Computed values

formula & case & theory & remark & Co-N distance in the transition state (breaking bond) [Å] & N-H distance in the transition state (forming bond) [Å] & magnitude of the transition state's imaginary frequency (rigid slab) [cm-1] & net Bader charge on the adsorbate in the transition state [e] & zero-point correction to the forward barrier [eV] \\
\hline
the reaction Co(iPr-amd)2* + H* → Co(iPr-amd)* + HiPr-amd* on Si-terminated CoSi2(111) & HiPr-amd: N,N'-diisopropylacetamidine, iPr-amd: N,N'-diisopropylacetamidinate & rev-vdW-DF2 & the saddle is only one stage's, and another may be higher; DFT didn't follow the whole path & 2.03 & 1.38 & 1306 & -0.96 & -0.03 \\